Computed values

beta-Ga2O3 in C2/m, Hf on Ga's site next to interstitial H, charge 0, at a 6-fold site of Ga, Cs symmetry by RPBE at r2SCAN's lattice => mean bond length d_H–Ga from the defect H to its 2 nearest Ga atoms (80-atom host supercell, 1×1×1 k-mesh) 1.825 Å
wurtzite gallium mononitride, nearest-neighbor H_i–V_N pair, Cs geometry, charge q = 0 by RPBE at r2SCAN's lattice => mean H–Ga distance (defect H to 2 Ga neighbours) 1.667 Å